Zn3CaO4 (R-3m, #166); HLE16; mean electron mass: 0.34 electron masses
Zn2Cd3Se3STe (Cm, #8); DFT (r2SCAN); hole mass (harmonic mean over directions): 0.536 m_e; highest zone-centre vibration of the computed cell: 298.4 cm⁻¹; energy of mixing from Cd3Zn2Se4Te and Cd3Zn2S4Te in the Imm2 structure: -0.429 meV/atom
BaAg2P2 (I4/mmm), on the lattice of BaCu2P2; hybrid DFT (HSE06); calculated band gap: 0.00 eV
AlIrTaLi (F-43m, #216), at 8 GPa; hybrid DFT (HSE06); calculated smallest direct gap: 2.121 eV
Pt2VS6 (C2/m, #12); DFT (r2SCAN) (remark: doubtful: the run may have ended in a false, metastable or unconverged electronic or spin state); net moment: 0.11 μB per atom
Al2W2Ti (P4/mbm, #127); HSEsol+SOC; calculated band gap: 0.00 eV
Zn4Cu3Ti (P4/mmm, #123); MS-PBEl; energy of formation: -0.11 eV per atom
Cd2RbCsAs2 (P-3m1, #164); PET-OMat-S+D3(BJ) (machine-learned potential); energy of formation: -0.35 eV per atom
VAlO4 (P2/c, #13); DFT-PBEsol; lowest optical phonon at the zone centre (negative if imaginary): 134.6 cm⁻¹; mean electronic relative permittivity: 7.036; long-wavelength refractive index (mean over directions): 2.652
SnGe6C (P3m1, #156), +2.25% uniaxial strain along [0001], other dimensions held; DFT-PBEsol; lowest optical phonon at the zone centre (negative if imaginary): 41.34 cm⁻¹
Sr2SbBr (P4/mmm, #123); MACE-MPA-0 (machine-learned potential); shear modulus (Hill average): 16.71 GPa; Young's modulus (Hill average): 42.87 GPa; elastic constant C11: 45.48 GPa; elastic constant C12: 31.08 GPa; elastic constant C13: 13.24 GPa; elastic constant C33: 93.96 GPa
Sn2Cs2O3 (R-3m, #166); DFT (LDA); elastic Debye temperature: 223.6 K
V3WS6Te2 (P3m1, #156); hybrid DFT (HSE06); calculated band gap: 0.00 eV
Rb2Li4PSb (Pmm2); PBEsol+D4; elastic Debye temperature: 234.2 K
AlIrLa (P-62m, #189); SevenNet-0 (machine-learned potential); energy of formation: -0.85 eV per atom
HgLiRbTe2 (Cmme, #67); DFT-PBEsol; volume: 33.3 Å³ per atom